InGaZnO4 (R3m) doped with titanium to 7.7×10²⁰ atoms/cm³ (6.25% of the gallium sites), crystalline, Ga and Zn in distinct layers, ordered neutral dopants, lattice constants fixed at pristine r2SCAN values, SOC neglected / TASK on r2SCAN geometries (remark: not checked against measurements; dopant states pin the Fermi level, so the carrier count is an estimate) / mean energy of the lowest Ti d level in the conduction band (above the valence band edge): 3.60 eV / bottom of the lowest Ti d level in the conduction band (above the valence band edge): 3.60 eV / top of the lowest Ti d level in the conduction band (above the valence band edge): 3.60 eV / filling of the lowest Ti d level in the conduction band: 0.0 % / share on Ti of the lowest Ti d level in the conduction band: 85 %
SnO2 (P42/mnm) doped on the Sn site at an atomic ratio Ti/(Ti + Sn) = 2.08% (5.7×10²⁰ cm⁻³), periodic neutral impurities, r2SCAN lattice of the undoped host, spin-orbit coupling neglected / r²SCAN (remark: not checked against measurements) / mean energy of the lowest Ti d level in the conduction band (above the valence band edge): 2.93 eV / bottom of the lowest Ti d level in the conduction band (above the valence band edge): 2.86 eV / top of the lowest Ti d level in the conduction band (above the valence band edge): 3.04 eV / filling of the lowest Ti d level in the conduction band: 0.0 % / share on Ti of the lowest Ti d level in the conduction band: 79 %